Computed values

gas-phase reaction SnCl₂ + HBr → SnBrCl + HCl; ωB97M-V//ωB97X-D3(BJ) (remark: this method missed its lab check on activation energies; the saddle lies below the separated products); 298 K activation enthalpy for the singlet channel measured from the separated-reactant asymptote -11.7 kJ mol⁻¹
gas-phase reaction Co(CH₂CHCH₂)(CO)₃ + HI → CoI(CO)₃ + CH₃CHCH₂; PW6B95-D3(BJ)//ωB97X-D3(BJ) (remark: the same calculation in ωB97M-V missed its lab check on activation energies); 298 K activation enthalpy for the singlet channel measured from the separated-reactant asymptote 69.0 kJ mol⁻¹
the gas-phase reaction CH2CHNCCH2 → CH2CNH + C2H2; ωB97M-V//PBE0-D3(BJ) (remark: this method missed its lab check on main-group barriers); enthalpy of activation at 298 K for a single step 365.0 kJ mol⁻¹
gas-phase reaction WBr₄F + HF → WBr₃F₂ + HBr; r2SCAN-D4//ωB97X-D3(BJ) (remark: the same calculation in ωB97M-V missed its lab check on activation energies; strong spin-orbit coupling is left out); 298 K activation enthalpy for the doublet channel measured from the separated-reactant asymptote -7.7 kJ mol⁻¹
gas-phase reaction Al(CH₃)(OH)Cl + H₂O → Al(OH)₂Cl + CH₄; ωB97M-V//ωB97X-D3(BJ) (remark: this method missed its lab check on activation energies); 298 K activation enthalpy for the singlet channel measured from the separated-reactant asymptote -5.6 kJ mol⁻¹
the gas-phase protolysis SiH2(OCH3)2 + H2 → SiH3OCH3 + CH3OH; r2SCAN-D4//ωB97X-D3(BJ) (remark: the same calculation in ωB97M-V missed its lab check on activation energies); 298 K activation enthalpy for the singlet channel measured from the separated-reactant asymptote 203.4 kJ mol⁻¹
exchange reaction RuCl₄(g) + SiH₂Cl₂(g) → RuHCl₃(g) + SiHCl₃(g); ωB97M-V//ωB97X-D3(BJ) (remark: not checked against measurements; a ground state's spin is unsure); 298 K activation enthalpy for the singlet channel measured from the separated-reactant asymptote 59.2 kJ mol⁻¹
gas-phase reaction SiBr₃Cl + HCl → SiBr₂Cl₂ + HBr; r2SCAN-D4//ωB97X-D3(BJ) (remark: the same calculation in ωB97M-V missed its lab check on activation energies); 298 K activation enthalpy for the singlet channel measured from the separated-reactant asymptote 144.5 kJ mol⁻¹
gas-phase reaction B(CH₃)₂(OH) + H₂O → B(CH₃)(OH)₂ + CH₄; CCSD(T)//ωB97X-D3(BJ) (remark: the same calculation in ωB97M-V missed its lab check on activation energies); 298 K activation enthalpy for the singlet channel measured from the separated-reactant asymptote 128.1 kJ mol⁻¹
gas-phase reaction AlH(CH₃)₂ + H₂O₂ → AlH(CH₃)(OOH) + CH₄; PW6B95-D3(BJ)//ωB97X-D3(BJ) (remark: the same calculation in ωB97M-V missed its lab check on activation energies); 298 K activation enthalpy for the singlet channel measured from the separated-reactant asymptote -8.1 kJ mol⁻¹
gas-phase abstraction Cu(P(CH3)3)(acac) + Cl → Cu(CH3C(O)CHC(CH2)O)(P(CH3)3) + HCl, acac: acetylacetonate; r2SCAN-D4//ωB97X-D3(BJ) (remark: the same calculation in ωB97M-V missed its lab check on activation energies; the saddle lies below the separated products); 298 K activation enthalpy for the doublet channel measured from the separated-reactant asymptote -70.2 kJ mol⁻¹
the gas-phase protolysis W(CH3)5(OH) + H2O → W(CH3)4(OH)2 + CH4; PBE0-D3(BJ)//ωB97X-D3(BJ) (remark: the same calculation in ωB97M-V missed its lab check on activation energies); 298 K activation enthalpy for the singlet channel measured from the separated-reactant asymptote 40.7 kJ mol⁻¹
the gas-phase ligand exchange SiCl3CH3 + Al(CH3)3 → SiCl2(CH3)2 + Al(CH3)2Cl; PW6B95-D3(BJ)//ωB97X-D3(BJ) (remark: not checked against measurements); 298 K activation enthalpy for the singlet channel measured from the separated-reactant asymptote 68.5 kJ mol⁻¹
exchange reaction CoCl₂(g) + SiH₂Cl₂(g) → CoHCl(g) + SiHCl₃(g); PBE0-D3(BJ)//ωB97X-D3(BJ) (remark: not checked against measurements; the saddle lies below the separated products); ΔH_act at 298 K (quartet PES, separated reactants as zero) 39.2 kJ mol⁻¹
gas-phase abstraction Cu(hfac)(vtms) + H → Cu(Si(CH2)(CH3)2(CHCH2))(hfac) + H2, hfac: hexafluoroacetylacetonate, vtms: vinyltrimethylsilane, SiC5H12; r2SCAN-D4//ωB97X-D3(BJ) (remark: the same calculation in ωB97M-V missed its lab check on activation energies); 298 K activation enthalpy for the doublet channel measured from the separated-reactant asymptote 7.6 kJ mol⁻¹
gas-phase ligand exchange Pt(CH3)3Cp + SiH3N(CH3)2 → Pt(N(CH3)2)(CH3)2Cp + SiH3CH3; r2SCAN-D4//ωB97X-D3(BJ) (remark: not checked against measurements); 298 K activation enthalpy for the singlet channel measured from the separated-reactant asymptote 164.0 kJ mol⁻¹
the gas-phase abstraction Si(CH3)3(N(CH3)2) + O → Si(CH3)3(N(CH2)(CH3)) + OH; r2SCAN-D4//ωB97X-D3(BJ) (remark: the same calculation in ωB97M-V missed its lab check on activation energies); ΔH‡ (298 K, triplet path, vs. separated reactants) -43.2 kJ mol⁻¹
the gas-phase ligand exchange Cu(dmap)2 + BCl3 → Cu(dmap)Cl + BCl2OCH(CH2N(CH3)2)(CH3), dmap: 1-dimethylamino-2-propoxide; PW6B95-D3(BJ)//ωB97X-D3(BJ) (remark: not checked against measurements; the saddle lies below the separated products); 298 K activation enthalpy for the doublet channel measured from the separated-reactant asymptote -142.6 kJ mol⁻¹
gas-phase protolysis Mo(N(CH3)2)4 + (CH3)2NNH2 → Mo(CH3N(CH3)NH)(N(CH3)2)3 + HN(CH3)2; ωB97M-V//ωB97X-D3(BJ) (remark: this method missed its lab check on activation energies; part of the path wasn't followed, so the barrier may be higher); 298 K activation enthalpy for the singlet channel measured from the separated-reactant asymptote 57.5 kJ mol⁻¹
the gas-phase protolysis RuCl4 + N2H4 → Ru(NH2NH)Cl3 + HCl; CCSD(T)//ωB97X-D3(BJ) (remark: the same calculation in ωB97M-V missed its lab check on activation energies; a ground state's spin is unsure; spin-contaminated; its basis overbinds saddles with such heavy atoms, so the barrier is probably too low); 298 K activation enthalpy for the singlet channel measured from the separated-reactant asymptote -77.0 kJ mol⁻¹
gas-phase reaction SiI₂(CH₃)(N(CH₃)₂) + HI → SiI₃N(CH₃)₂ + CH₄; r2SCAN-D4//ωB97X-D3(BJ) (remark: the same calculation in ωB97M-V missed its lab check on activation energies); 298 K activation enthalpy for the singlet channel measured from the separated-reactant asymptote 175.1 kJ mol⁻¹
gas-phase oxidative addition of H₂O at Ir(hfac)(CO)₂ to form IrH(hfac)(OH)(CO)₂, hfac: hexafluoroacetylacetonate; PBE0-D3(BJ)//ωB97X-D3(BJ) (remark: the same calculation in ωB97M-V missed its lab check on activation energies); 298 K activation enthalpy for the singlet channel measured from the separated-reactant asymptote 154.4 kJ mol⁻¹
the gas-phase protolysis SiCl3F + HF → SiCl2F2 + HCl; PW6B95-D3(BJ)//ωB97X-D3(BJ) (remark: the same calculation in ωB97M-V missed its lab check on activation energies); 298 K activation enthalpy for the singlet channel measured from the separated-reactant asymptote 111.2 kJ mol⁻¹
abstraction reaction Cl + Rh(Me-amd)(CO)₂ → HCl + Rh(CH₃NC(CH₂)NCH₃)(CO)₂ (gas phase), Me-amd: N,N'-dimethylacetamidinate; ωB97M-V//ωB97X-D3(BJ) (remark: this method missed its lab check on activation energies); 298 K activation enthalpy for the doublet channel measured from the separated-reactant asymptote -21.5 kJ mol⁻¹
gas-phase protolytic ligand exchange between IrF₆ and CH₃C(O)OH forming Ir(CH₃C(O)O)F₅ and HF; PBE0-D3(BJ)//ωB97X-D3(BJ) (remark: the same calculation in ωB97M-V missed its lab check on activation energies; strong spin-orbit coupling is left out); ΔH_act at 298 K (quartet PES, separated reactants as zero) 132.5 kJ mol⁻¹
gas-phase reaction SiHF₂CH₃ + HF → SiHF₃ + CH₄; r2SCAN-D4//ωB97X-D3(BJ) (remark: the same calculation in ωB97M-V missed its lab check on activation energies); 298 K activation enthalpy for the singlet channel measured from the separated-reactant asymptote 109.4 kJ mol⁻¹
gas-phase reaction AlFI₂ + HI → AlI₃ + HF; PW6B95-D3(BJ)//ωB97X-D3(BJ) (remark: the same calculation in ωB97M-V missed its lab check on activation energies; the saddle lies below the separated products); 298 K activation enthalpy for the singlet channel measured from the separated-reactant asymptote 0.0 kJ mol⁻¹
gas-phase reaction SiH₂I₂ + (CH₃)₃CNH₂ → SiH₂INHC(CH₃)₃ + HI; PW6B95-D3(BJ)//ωB97X-D3(BJ) (remark: the same calculation in ωB97M-V missed its lab check on activation energies; the saddle lies below the separated products); 298 K activation enthalpy for the singlet channel measured from the separated-reactant asymptote 0.2 kJ mol⁻¹
gas-phase reaction ReF₆ + H₂O₂ → Re(OOH)F₅ + HF; PW6B95-D3(BJ)//ωB97X-D3(BJ) (remark: the same calculation in ωB97M-V missed its lab check on activation energies; strong spin-orbit coupling is left out); 298 K activation enthalpy for the doublet channel measured from the separated-reactant asymptote 53.2 kJ mol⁻¹
the gas-phase protolysis In(CH3)I2 + HI → InI3 + CH4; PW6B95-D3(BJ)//ωB97X-D3(BJ) (remark: the same calculation in ωB97M-V missed its lab check on activation energies); 298 K activation enthalpy for the singlet channel measured from the separated-reactant asymptote 45.8 kJ mol⁻¹
exchange reaction SiHCl₂CH₂CH₃(g) + Zn(C₂H₅)₂(g) → SiHCl(CH₂CH₃)₂(g) + Zn(C₂H₅)Cl(g); r2SCAN-D4//ωB97X-D3(BJ) (remark: not checked against measurements); 298 K activation enthalpy for the singlet channel measured from the separated-reactant asymptote 78.8 kJ mol⁻¹
the gas-phase protolysis ZrCl2I2 + HI → ZrClI3 + HCl; PBE0-D3(BJ)//ωB97X-D3(BJ) (remark: the same calculation in ωB97M-V missed its lab check on activation energies); 298 K activation enthalpy for the singlet channel measured from the separated-reactant asymptote 20.3 kJ mol⁻¹